Computed values

Formula & Symmetry & Case & Theory & Remark & Result & measured \\
\hline
ordered Cs$_{0.5}$Rb$_{0.5}$H & P4/mmm, no. 123 & - & DFT-PBE & - & atomic volume 31.2 A^3/atom & - \\
marcasite FeTe$_{2}$ & Pnnm, no. 58 & neutral Li interstitial (Li$_{\mathrm{i}}$), 24-atom supercell & DFT (r2SCAN) & - & maximum host-atom displacement 0.113 Å & - \\
L12 Fe$_{3}$Pd & - & (1 1 1) face, film thickness 4.3 Å & DFT-PBE & - & density of states within about 0.2 eV of the Fermi energy 1.294 states/eV per atom; degree of spin polarisation around E$_{F}$ -71.15 %; maximum atom-resolved spin moment 2.715 μ_B & - \\
BaReO$_{3}$ & Pm-3m, no. 221 & Nb substituting for Re (Nb$_{\mathrm{Re}}$), 25% Nb substitution & DFT-PBE & - & density of states within about 0.4 eV of the Fermi energy 0.475 states/eV per atom & - \\
TiO2 & Pnma & (001) surface, 18.1 Å film & DFT-PBE & - & surface energy 0.73 J/m² & TiO2 (rutile, P42/mnm): mean surface energy 2.2 J/m² (surface enthalpy) \\
Al3In2GaSe6 & - & sheet & DFT (r2SCAN) & doubtful & EA 3.62 eV & - \\
BiSb$_{5}$Te$_{9}$ & Cm, no. 8 & 2D form, 2 ML & HSEsol & - & calculated electronic band gap 0.72 eV & - \\
Ti$_{2}$NbCN$_{2}$ & Immm, no. 71 & (0 0 1) face, film thickness 9.1 Å & DFT-PBE & - & surface energy 2.38 J/m² & - \\
m-HfO$_{2}$ & - & (0 1 0) face, film thickness 7.8 Å & PBE0@PBE & - & calculated electronic band gap 4.13 eV & bulk HfO2 (monoclinic, P21/c): band gap 6.0 eV (approximate) \\
CdInAlO4 & R3m & (11-20) surface, 8.4 Å film & DFT-PBE & - & surface energy 0.76 J/m² & - \\
Mg$_{2}$SnSiN$_{4}$ & I-4, no. 82 & (1 0 0) face, film thickness 9.4 Å & hybrid DFT (HSE06) & - & calculated electronic band gap 0.57 eV & - \\
SnGeTe2 & R3m & (11-20) surface, 6.4 Å film & DFT-PBEsol & - & surface energy 0.42 J/m² & - \\
KH$_{3}$F$_{4}$ & R-3c, no. 167 & neutral F vacancy defect (Vac$_{\mathrm{F}}$) (next to 3 H), 32-atom host supercell, chemical potentials taken from the elemental phases & SevenNet-l3i5 (machine-learned potential) & - & formation enthalpy 5.89 eV & - \\
zinc-blende GaN & - & neutral N self-interstitial (N$_{\mathrm{i}}$), 32-atom host supercell, Ga-rich regime & DFT-PBEsol & doubtful & formation enthalpy 5.98 eV & - \\
YTe$_{3}$ & Cmcm, no. 63 & 2D form, 1 layer thick & vdW-DF-cx & doubtful & density of states within about 0.2 eV of the Fermi energy 0.247 states/eV per atom & - \\
Hf2CSi & Pmn21 & (100) surface, 9.6 Å film & DFT-PBEsol & - & avg. NN distance r$_{NN}$ 2.267 Å; vertical distance between the film's topmost and bottommost nuclei 9.056 Å; min. internuclear distance 2.064 Å & - \\